| compound | space group | functional | result |
|---|---|---|---|
| Pt3PdY2Ge4 | No. 115 | r2SCAN | nearest-neighbour Pt–Ge distance 2.43 Å; nearest-neighbour Pd–Ge distance 2.52 Å; nearest-neighbour Y–Ge distance 3.25 Å |
| ScRbI4 | No. 15 | r2SCAN+rVV10 | nearest-neighbour Sc–I distance 2.81 Å; nearest-neighbour Rb–I distance 3.55 Å |
| CrFe2Pd8 | C2/m | r2SCAN | nearest-neighbour Fe–Pd distance 2.60 Å; nearest-neighbour Cr–Pd distance 2.67 Å |
| Pu3ScRb4S8 | No. 166 | r2SCAN+rVV10 | nearest-neighbour Sc–S distance 2.66 Å; nearest-neighbour Pu–S distance 2.79 Å; nearest-neighbour Rb–S distance 3.28 Å |
| AuRhZr2 | No. 38 | r2SCAN | nearest-neighbour Zr–Rh distance 2.67 Å; nearest-neighbour Zr–Au distance 2.83 Å |
| CuPtNi | No. 107 | r2SCAN | nearest-neighbour Ni–Cu distance 2.49 Å; nearest-neighbour Ni–Pt distance 2.59 Å |
| Pd12Mn3Y | No. 123 | r2SCAN | nearest-neighbour Mn–Pd distance 2.75 Å; NN Pd–Pd separation 2.75 Å; nearest-neighbour Y–Pd distance 2.80 Å |
| AgZr2N | No. 63 | r2SCAN | nearest-neighbour Zr–N distance 2.24 Å; NN Ag–Ag separation 2.75 Å |
| Tl3ErTm2Te6 | C2/m | r2SCAN+rVV10 | nearest-neighbour Tm–Te distance 3.04 Å; nearest-neighbour Er–Te distance 3.05 Å; nearest-neighbour Tl–Te distance 3.42 Å |
| Nb2Ta8Hf | No. 12 | r2SCAN | nearest-neighbour Ta–Nb distance 2.82 Å; NN Ta–Ta separation 2.83 Å; nearest-neighbour Hf–Ta distance 2.96 Å |
| Co3Y2 | No. 71 | r2SCAN | NN Co–Co separation 2.38 Å; nearest-neighbour Y–Co distance 2.94 Å |
| ZnRhHfSc | No. 99 | r2SCAN | nearest-neighbour Hf–Rh distance 2.77 Å; nearest-neighbour Hf–Zn distance 2.85 Å; nearest-neighbour Sc–Rh distance 2.86 Å |
| InYbBr3 | No. 63 | r2SCAN+rVV10 | nearest-neighbour Yb–Br distance 2.85 Å; nearest-neighbour In–Br distance 3.22 Å |
| NpCdRbTe3 | No. 11 | r2SCAN+rVV10 | nearest-neighbour Cd–Te distance 2.78 Å; nearest-neighbour Np–Te distance 3.12 Å; nearest-neighbour Rb–Te distance 3.62 Å |
| CdAtBr | No. 11 | r2SCAN+rVV10 | nearest-neighbour Cd–Br distance 2.80 Å; nearest-neighbour Cd–At distance 3.02 Å |
| Ti2Ca5N6 | No. 15 | r2SCAN | nearest-neighbour Ti–N distance 1.88 Å; nearest-neighbour Ca–N distance 2.37 Å |